Crystal; Case; Method; Remark; ⁷¹Ga quadrupolar coupling constant C_Q [MHz]; Electric field gradient asymmetry parameter
a-InGaZnO4; "Ga atom (with a share of the trapped electrons; neighbours O at 1.92, 1.96 and 1.97 Å; nearest metal Zn at 2.46 Å; 2.87 Å from the defect) at an O vacancy holding one H (charge -1; as H on metal; the missing O was bonded to 1 In, 2 Ga and 1 Zn; nearest metals Zn at 1.8 Å, Ga at 2.2 Å, Ga at 2.4 Å, In at 2.5 Å and Ga at 2.9 Å)"; r²SCAN; "such values missed their lab check; a learned potential made the glass; it may ionize in a larger cell; metals trap two of the electrons, and in HSE06 such forms are almost never as stable as charge +1; includes a lasting rearrangement of the glass"; -25.1; 0.74